Simulation summary

PET-OMat-S (machine-learned potential) gives HfZrN2 [#123] a formation energy of -1.81 eV atom⁻¹. PBEsol+D3(BJ) gives Na5Li3O4 [P-43m] a formation energy of -1.45 eV atom⁻¹. PET-OMAD-S (machine-learned potential) predicts that WMo3S5Se3 [#6] (remark: doubtful: it includes the strain energy of another functional's geometry) has a formation energy of -0.85 eV atom⁻¹. r2SCAN predicts that HfZrSi2O8 [#82] (remark: doubtful: it includes the strain energy of another functional's geometry) has a formation energy of -3.43 eV atom⁻¹.